Calculated properties

When the (001) surface plane of Pt2 W1 in Cmcm (4.5 Å thick film) is calculated with EAM (force field), the E_surf is 2.03 J m-2.

We ran r2SCAN on the (001) surface plane of C1 Si3 in Cmcm (10.0 Å thick film) and found that its E_surf is 1.58 J m-2.

We ran PBEsol+U on the (100) surface plane of Ca1 Hf1 O8 V2 in I-4m2 (3.5 Å thick film) (remark: doubtful: it includes the strain energy of another functional's geometry) and found that its E_surf is 0.72 J m-2.

When the (11-20) surface plane of Al2 Au2 La1 Zn1 in P-3m1 (6.6 Å thick film) is calculated with r2SCAN+SOC (remark: doubtful: it includes the strain energy of another functional's geometry), the E_surf is 1.14 J m-2.

When the (010) surface plane of Rh2O3(II)-type gallium oxide (10.0 Å thick film) is calculated with r2SCAN+D3(BJ)-ATM, the E_surf is 1.92 J m-2.

When the (110) surface plane of Ag5 La4 Sr1 in P4/mmm (8.0 Å thick film) is calculated with HISS (remark: doubtful: it includes the strain energy of another functional's geometry), the E_surf is 0.77 J m-2.

We ran PBEsol on the (010) surface plane of Co2 Sn3 Y3 in C2/m (8.6 Å thick film) and found that its E_surf is 1.58 J m-2.

When the (010) surface plane of Ba1 Co2 Ga5 in Immm (6.9 Å thick film) is calculated with PET-OMat-S (machine-learned potential), the E_surf is 0.80 J m-2.

We ran HSE06 on the (001) surface plane of Au5 Ga2 Zn2 in C2/m (10.5 Å thick film) (remark: doubtful: it includes the strain energy of another functional's geometry) and found that its E_surf is 0.54 J m-2.

When the (100) surface plane of trinickel boride in Cmcm (6.8 Å thick film) is calculated with LDA (remark: doubtful: it includes the strain energy of another functional's geometry), the E_surf is 3.21 J m-2.

When the (100) surface of SrZn2P2 in I4/mmm (11.7 Å film) is calculated with PBEsol, the E_surf is 0.96 J m-2.

We ran r2SCAN on the (010) surface of FeAsTe in P21/c (9.1 Å film) and found that its E_surf is 1.05 J m-2.

We ran HSE06 on the (100) surface plane of Pd2 Pt1 Sn2 in Cmc2_1 (4.3 Å thick film) (remark: doubtful: it includes the strain energy of another functional's geometry) and found that its E_surf is 1.18 J m-2.

When the (101) surface plane of La1 Ni4 Si2 in I4/mcm (12.8 Å thick film) is calculated with r2SCAN, the E_surf is 1.61 J m-2.

We ran GAM on the (100) surface plane of ordered InP0.5As0.5 in Pca2_1 (3.6 Å thick film) (remark: doubtful: it includes the strain energy of another functional's geometry) and found that its E_surf is 0.13 J m-2.

When the (110) surface plane of Al1 Ca2 Sr1 in P4mm (10.9 Å thick film) is calculated with r2SCAN+rVV10, the E_surf is 0.61 J m-2.

When the (010) surface plane of B1 Br1 Cl4 La4 in C2/m (8.2 Å thick film) is calculated with PBEsol, the E_surf is 0.65 J m-2.

When the (010) surface of LiVTiSe4 in Cm (6.9 Å film) is calculated with HSE06 (remark: doubtful: it includes the strain energy of another functional's geometry), the E_surf is 0.48 J m-2.

When the (110) surface plane of Ir5 Mo1 Ti4 in P4/mmm (8.1 Å thick film) is calculated with r2SCAN+SOC (remark: doubtful: it includes the strain energy of another functional's geometry), the E_surf is 2.56 J m-2.

When the (11-20) surface plane of Au1 Fe1 Pt2 in R-3m (5.5 Å thick film) is calculated with HSE12s (remark: doubtful: it includes the strain energy of another functional's geometry), the E_surf is 1.48 J m-2.

When the (11-20) surface plane of Ni1 Pt1 in P3m1 (6.7 Å thick film) is calculated with HSE06 (remark: doubtful: it includes the strain energy of another functional's geometry), the E_surf is 1.90 J m-2.

We ran HSE06 on the (100) surface plane of ordered CdS0.4Te0.6 in Imm2 (4.4 Å thick film) and found that its E_surf is 0.20 J m-2.

When the (110) surface plane of Mg2 Pd3 Zn1 in P4/mmm (8.4 Å thick film) is calculated with r2SCAN-L (remark: doubtful: it includes the strain energy of another functional's geometry), the E_surf is 1.20 J m-2.

We ran HSE06 on the (001) surface plane of Ba2 N3 Nb1 in C2/c (6.6 Å thick film) and found that its E_surf is 0.67 J m-2.